PBEsol run on rutile (101) TiO2/HfO2 SL, cation planes per layer: 1/1, stress: zero, SG Pc, axes: ideal rutile (remark: the same calculation in r2SCAN+rVV10 missed its lab check; the cell is polar, so this may be a frozen ferroelectric's response; undoped rutile TiO2 comes out much too soft) finished: soft-mode frequency along a = 207 cm-1, soft-mode frequency along b = 201 cm-1, soft-mode frequency along c = 207 cm-1, soft-mode share of the ionic permittivity along a = 0.59, soft-mode share of the ionic permittivity along b = 0.58, soft-mode share of the ionic permittivity along c = 0.18
PBEsol run on anatase TiO2 with 1 Ti replaced by Zr in a supercell of 8 formula units, (101) film at -2% biaxial strain, space group Cm, the ideal anatase cell's axes (remark: the same calculation in r2SCAN+rVV10 missed its lab check; the cell is polar, so this may be a frozen ferroelectric's response; r2SCAN+rVV10 missed a lab check of how strain shifts anatase's soft mode) finished: soft-mode frequency along a = 106 cm-1, soft-mode frequency along b = 136 cm-1, soft-mode frequency along c = 300 cm-1, soft-mode share of the ionic permittivity along a = 0.11, soft-mode share of the ionic permittivity along b = 0.14, soft-mode share of the ionic permittivity along c = 0.29